Q: What does LDA (VWN) give for Nb$_3$B$_4$ (Immm, No. 71) (+2.4% (010) biaxial strain)?
A: The average DOS within approximately ±0.2 eV of the Fermi level is 0.302 states/eV per atom.

Q: What does DFT (LDA) give for ordered MoTaS$_{1.5}$Te$_{2.5}$ (P3m1, No. 156)?
A: The theoretical bandgap energy is 0.0 eV.

Task: estimate the DFT-r2SCAN result for Gd$_2$CN$_2$O$_2$ (P$\bar{3}$m1, No. 164) (keeping the Ho$_2$CN$_2$O$_2$ lattice).
Answer: maximum local spin moment 6.828 μB

Task: estimate the DFT-PBEsol result for Al$_6$Ag$_2$NiMo (Amm2, No. 38) (-2% uniaxial strain parallel to [100]).
Answer: atomic volume 15 Å³ per atom